First-principles data

Q: What does transition-state theory on optB88-vdW//r2SCAN+rVV10 (no better than guessing on published processes) give for the initial uptake of HfCl4 after the inhibitor butylphosphonic acid (100 Pa; a full layer wherever it stays) on TiN(100) (bare) versus OH-terminated a-SiO2 at 4.1 per nm² (precursor gas at 10 Pa) (remark: r2SCAN+rVV10 missed its lab check on sticking probabilities; first steps on ideal surfaces, not a film's selectivity; one patch of a glass that a learned potential made; the slab has a lower form; this approach missed its lab check on selectivity; uptake on SiO2 may be too high; uptake on TiN(100) may be too low)?
A: The log10 of the uptake rate on TiN(100) over that on SiO2 at 150 °C is -61.3, the log10 of the uptake rate on TiN(100) over that on SiO2 at 250 °C is -50.5 and the log10 of the uptake rate on TiN(100) over that on SiO2 at 350 °C is -43.2.